When hafnium germanate (HfGeO4) [#65] is calculated with r2SCAN, the effective mass of electrons is 0.37 m₀.

We ran optB88-vdW on the cobalt silicide Co3Si [#194] (no spin) and found that its density of states within about 0.2 eV of the Fermi energy is 1.088 states/eV per atom.

When a sheet of platinum disulphide (PtS2) is calculated with PBEsol, the theoretical bandgap is 1.75 eV.

We ran PET-OMat-S (machine-learned potential) on Co2KSbAs [#107] and found that its volume is 21.6 Å3/atom.

We ran WC on a sheet of SnGeS2Se2 (+2% uniaxial strain along a shortest lattice vector) and found that its ionisation energy is 5.97 eV.

We ran PBE on the hafnium tungsten oxide HfWO5 [#107] (remark: doubtful) and found that its effective mass of electrons is 0.43 m₀.

When the lanthanum magnesium oxide La2MgO4 [#139] is calculated with PBEsol, the heat of formation is -3.17 eV atom⁻¹.

We ran PBEsol on Pt3CoSiGe3 [#6] (on the lattice of CoNi3SiGe3) and found that its density of states within about 0.2 eV of the Fermi energy is 0.235 states/eV per atom.

When lanthanum lutetium oxide (LaLuO3) [#156] is calculated with MACE-MPA-0 (machine-learned potential) (remark: without LO-TO splitting), the maximum zone-center phonon frequency (no LO-TO splitting) is 526 1/cm.

When tetragonal CoLa2O4 [#139] is calculated with PBE, the ρ_calc is 7.082 g cm⁻³, the ⟨d_NN⟩ is 2.150 Å, the a-axis lattice constant is 3.828 Å, the lattice constant c is 12.83 Å and the ⟨d_NN⟩ (Co site, 6-fold coordination) is 2.045 Å.

We ran PBEsol on the hafnium titanium oxide Hf2TiO6 [#139] (at 12 GPa) and found that its a-axis lattice constant is 3.452 Å, its lattice constant c is 14.65 Å, its ρ_calc is 9.532 g cm⁻³, its ⟨d_NN⟩ is 2.104 Å, its distance from titanium to the closest atom in its first coordination shell is 2.085 Å and its maximum first-shell bond length around titanium is 2.085 Å.

When ZrSiO4 [Cmmm] is calculated with PBE, the theoretical bandgap is 1.32 eV. Experimentally, ZrSiO4 (phase not stated) has a band gap of 6.5 eV (approximate).

When Al3B5N8 [#25] (at 6 GPa) is calculated with rev-vdW-DF2, the maximum first-shell bond length around nitrogen is 1.706 Å and the volumetric strain is -10.73 %.

When the indium aluminum phosphide In2AlP3 [#156] (+1.6% uniaxial strain along [0001]) is calculated with PBE, the theoretical bandgap is 0.95 eV.

We ran WC on the silver bismuth antimonide Ag4Bi3Sb [#187] and found that its density of states within about 0.2 eV of the Fermi energy is 0.442 states/eV per atom.

When the indium gallium aluminum nitride In2Ga2AlN5 [#166] is calculated with MACE-MPA-0 (machine-learned potential), the second-order elastic constant C44 is 99.93 GPa, the ν_H is 0.274, the longitudinal wave velocity of the polycrystalline aggregate is 6.896 km/s, the transverse acoustic velocity v_T in polycrystalline form is 3.849 km/s and the elastic Debye temperature θ_D is 578.4 K.